When the (010) surface of Sc2Te3 (C2/m) (12.2 Å film) is calculated with HSE06, the calculated lowest direct band-gap energy E_dir is 1.334 eV.
We ran HSE06 on W6PtNi (P4/mmm) and found that its near-Fermi-level density of states (DOS, window half-width ≈ 0.4 eV) is 0.617 states/eV per atom.
We ran SCAN+rVV10 on the (010) surface of InGaTe3 (Cc) (6.4 Å film) and found that its CBM depth below vacuum is 4.55 eV.
When a neutral Si monovacancy (next to 2 Ge, 3 Si and 5 W) in ordered W0.75Mo0.25Ge0.5Si1.5 (Pm) (24-atom cell) is calculated with PBEsol, the near-Fermi-level density of states (DOS, window half-width ≈ 0.4 eV) is 0.367 states/eV per atom.
We ran DD-r2SCANH on KDP-type H6AsNO4 and found that its calculated largest eigenvalue gap in the neighborhood of the Fermi level is 8.855 eV and its calculated electronic gap between occupied and empty levels is 8.855 eV.
We ran r2SCAN+SOC on a (100)-oriented Zr2PdSi2 surface (Immm) (5.7 Å film) and found that its calculated band gap Eg is 0.00 eV.
We ran optPBE-vdW on a (001)-oriented AuCu3In surface (Imma) (12.7 Å film) (remark: doubtful: it includes the strain energy of another functional's geometry) and found that its γ_surf is 1.12 J m-2.
When S replacing Se in Ni3Bi2Se2 (I213) (1 in 8) is calculated with r2SCAN+SOC, the near-Fermi-level density of states (DOS, window half-width ≈ 0.4 eV) is 0.391 states/eV per atom.
When a neutral Pt antisite on the Fe site (next to 13 Fe and 1 Pt) in Fe8Pt (I4/mmm) (27-atom cell, Fe-rich) is calculated with PBEsol (remark: doubtful), the defect formation enthalpy ΔHf is -0.11 eV.
When a neutral Te-on-Ge antisite (6-fold site) in Ge2STe (R3m) (28-atom cell) is calculated with PBEsol, the calculated electronic gap between occupied and empty levels is 0.000 eV.
We ran HSE06 on Mo4Ni3 (P6/mmm) and found that its near-Fermi-level density of states (DOS, window half-width ≈ 0.4 eV) is 0.813 states/eV per atom, its stiffness matrix element C11 is 306.2 GPa, its stiffness matrix element C12 is 363.2 GPa, its stiffness matrix element C13 is 142.7 GPa, its stiffness matrix element C33 is 549.6 GPa and its stiffness matrix element C44 is 96.41 GPa.
We ran HISS on a (10-11)-oriented Ta2W surface (P-3m1) (9.2 Å film) (remark: doubtful: it includes the strain energy of another functional's geometry) and found that its γ_surf is 3.79 J m-2.
We ran r²SCAN on Hf replacing Zr (14-fold site) in Zr6TiBi2 (P-62m) (16.7% Hf) and found that its unit-cell parameter a is 7.806 Å, its cell parameter along the c axis is 3.944 Å, its average distance from the dopant site to its 2 nearest neighbors is 2.720 Å and its ΔV_atom/V_atom is -0.448 %.
We ran HSE06+D3(BJ) on P replacing S (site 4 of 4) in TaW3S8 (Imm2) (1 in 16) and found that its near-Fermi-level density of states (DOS, window half-width ≈ 0.4 eV) is 0.185 states/eV per atom.
When In4PN3 (P63mc) is calculated with r²SCAN, the formation energy per atom is -0.10 eV/atom.
We ran HSE06 on Ti3CuAl2 (P2/m) and found that its near-Fermi-level density of states (DOS, window half-width ≈ 0.4 eV) is 0.676 states/eV per atom.
We ran HSE06 on NaBaTa2O6 (Cmmm) and found that its near-Fermi-level density of states (DOS, window half-width ≈ 0.4 eV) is 0.152 states/eV per atom.
We ran r2SCAN+rVV10 on a neutral Co antisite on the W site in ordered W0.5Mo0.5RhCo2 (Amm2) (32-atom cell) and found that its near-Fermi-level density of states (DOS, window half-width ≈ 0.4 eV) is 0.717 states/eV per atom, its spin polarization around the Fermi energy is -16.71 %, its M_tot per cell is 19.61 Bohr magnetons and its largest on-site spin moment is 2.187 Bohr magnetons.
When Nb2RhCo2 (P4/mbm) is calculated with r²SCAN, the unit-cell parameter a is 6.794 Å and the cell parameter along the c axis is 3.002 Å.
We ran r2SCAN+rVV10 on a neutral S vacancy (site 2 of 4) in W2S2SeTe (P3m1) (36-atom cell, from the pure elements) and found that its defect formation enthalpy ΔHf is 3.97 eV.
We ran HISS on PuI3 (plutonium triiodide) (Cmcm) and found that its magnetization M is 1.25 μB/atom.
We ran r²SCAN on a neutral Cd monovacancy in ThCdNAs (R-3m) (32-atom cell) and found that its average outward displacement of the defect's nearest neighbors is -0.170 Å and its max. displacement of host atoms is 0.267 Å.
We ran r2SCAN+D3(BJ) on Sn2Pt3S2Se8 (P3m1) and found that its unit-cell parameter a is 3.729 Å and its cell parameter along the c axis is 27.92 Å.
When a (0001)-oriented Nb3C2 surface (R-3c) (15.0 Å film) is calculated with PBEsol, the workfunction is 4.78 eV.
We ran TPSS on Zn replacing Hg in ordered Cd0.75Hg0.25S (P-43m) (1 in 4) (remark: doubtful: it includes the strain energy of another functional's geometry) and found that its substitution energy is -1.26 eV.
We ran r2SCAN+SOC on a (100)-oriented BaRh2GaAs surface (I4mm) (8.4 Å film) and found that its near-Fermi-level density of states (DOS, window half-width ≈ 0.2 eV) is 0.522 states/eV per atom.
When a (100)-oriented ordered In0.6Al0.4P0.4As0.6 surface (Imm2) (6.2 Å film) is calculated with HSE06, the CBM depth below vacuum is 4.59 eV.
We ran PBEsol on In replacing Al in LaZnAl (P4/nmm) (1 in 8) and found that its near-Fermi-level density of states (DOS, window half-width ≈ 0.4 eV) is 0.840 states/eV per atom.
We ran PBEsol on Te substituting for Cl in a sheet of HfS2Cl2 (1 in 12) and found that its calculated electronic gap between occupied and empty levels is 0.443 eV.
We ran HSE03 on Pt substituting for Pd (10-fold site) in Ti3Co2Pd2As4 (Pm) (1 in 6) and found that its near-Fermi-level density of states (DOS, window half-width ≈ 0.4 eV) is 0.385 states/eV per atom.
When a (10-10) surface slab of Hf6Sb2As (about 13 Å thick (on the ordered crystal's own axes), with Zr for the outermost Hf) is calculated with r²SCAN, the near-Fermi-level density of states (DOS, window half-width ≈ 0.2 eV) is 0.669 states/eV per atom.
We ran vdW-DF-C09 on a (110)-oriented Fe3CoNi surface (P4mm) (6.9 Å film) (remark: doubtful: it includes the strain energy of another functional's geometry) and found that its γ_surf is 3.17 J m-2.